## Mg3Al2Se6 (space group R3)
AK13 results
mean electronic dielectric constant ε$_{∞}$: 4.016
long-wavelength index of refraction (isotropic average): 2.004
birefringence Δn (n$_{e}$ − n$_{o}$): 0.002

## SrCaPb2Te4 (space group P2/m)
PET-OMat-S (machine-learned potential) results
cell volume per atom: 35.7 A^3/atom